First-principles data

According to PET-MAD-S 1.6 (machine-learned potential), Rb₂Na₂Pb₄SbAs₃ (space group Cm) has a mean atomic volume of 33.0 Å³ per atom.
At the PET-MAD-S 1.6+D3(BJ) (machine-learned potential) level, FrNaS (space group Cmcm) shows a mean atomic volume of 34.8 Å³ per atom.
At the DFT (PBEsol) level, Sc₄ZrRu₅ (space group P4/mmm) shows a mean atomic volume of 16.1 Å³ per atom.
According to DFT (r2SCAN), Zr₆AlAs₂ (space group P6̄2m) has a mean atomic volume of 20.4 Å³ per atom.
According to DFT (r2SCAN), LaInPo₂ (space group Amm2) has a mean atomic volume of 33.8 Å³ per atom.
According to DFT (PBEsol), K₄Ag₂Au₂SeS₃ (space group Imm2) has a mean atomic volume of 24.9 Å³ per atom.
According to PET-OMAD-S (machine-learned potential), Y₅Sc₃As₂P₆ (space group R3̄m) has a mean atomic volume of 21.0 Å³ per atom.
At the hybrid DFT (HSE06) level, BaMgBiH (space group P4/nmm) shows a mean atomic volume of 26.6 Å³ per atom.
According to PET-OMat-S (machine-learned potential), Zr3Ir2RhGa3 (space group P-62m) has a mean atomic volume of 17.3 Å³ per atom.
According to DFT (PBEsol), Sn₄As₃S (space group Cmmm) has a mean atomic volume of 23.3 Å³ per atom.
At the DFT (PBEsol) level, Y₅Pt₄ (space group C2/m) shows a mean atomic volume of 23.3 Å³ per atom.
At the PET-OMAD-S (machine-learned potential) level, InGaTe3 (space group P21/c) shows a mean atomic volume of 32.7 Å³ per atom.
At the DFT (r2SCAN) level, Ru4Rh (space group P-3m1) shows a mean atomic volume of 13.5 Å³ per atom.
According to PET-OMat-S (machine-learned potential), RbMnCl₃ (space group P4/mbm) (remark: not the ground state) has a mean atomic volume of 26.4 Å³ per atom.
According to DFT (PBEsol), K₂PdS₂ (space group Pbam) has a mean atomic volume of 23.9 Å³ per atom.
At the DFT (PBEsol) level, MgZrIrAl (space group F-43m) shows a mean atomic volume of 16.3 Å³ per atom.